Simulation summary

PBEsol+U+V gives 2H-BaCoO3 (P63/mmc) (element: Co) a mean linear-response U of 8.51 eV, a mean extended Hubbard parameter V for metal–ligand pairs (linear response) of 1.21 eV and a d-orbital contribution to the valence band maximum from PBEsol+U+V of 5 %.
PBEsol+U+V gives TiV(PO₄)₂ (C2/m) (element: V) a mean linear-response U of 6.31 eV, a mean extended Hubbard parameter V for metal–ligand pairs (linear response) of 1.23 eV and a d-orbital contribution to the valence band maximum from PBEsol+U+V of 41 %.
PBEsol+U+V predicts that TiNb₃S₆ (P6₃22) (element: Ti) has a mean linear-response U of 5.48 eV, a mean extended Hubbard parameter V for metal–ligand pairs (linear response) of 0.71 eV and a d-orbital contribution to the valence band maximum from PBEsol+U+V of 69 %.
PBEsol+U+V gives Magnéli phase tetravanadium heptoxide (element: V) a mean linear-response U of 6.50 eV, a mean extended Hubbard parameter V for metal–ligand pairs (linear response) of 1.26 eV and a d-orbital contribution to the valence band maximum from PBEsol+U+V of 39 %.
PBEsol+U+V predicts that Ni2V4O9 (Cc) (element: V) has a mean linear-response U of 6.31 eV, a mean extended Hubbard parameter V for metal–ligand pairs (linear response) of 1.14 eV and a d-orbital contribution to the valence band maximum from PBEsol+U+V of 48 %.